DFT results

When monoclinic Al₄Ga₃P₂As₅ (Cm, #8) (-1% (010) biaxial strain) is calculated with HSE06@PBE, the theoretical E_g is 2.0 eV.
We ran PBEsol on orthorhombic indium orthovanadate (InVO₄) (Cmmm, #65) and found that its effective mass of electrons is 0.82 m₀.
When a sheet of WTe2 is calculated with Stillinger-Weber (force field), the lowest optical phonon frequency at Γ (imaginary shown as negative) is 111.2 cm^-1.
When trigonal CrLaTeO₆ (P-31c, #163) is calculated with SCAN (remark: doubtful: it includes the strain energy of another functional's geometry), the heat of formation is -2.5 eV atom⁻¹.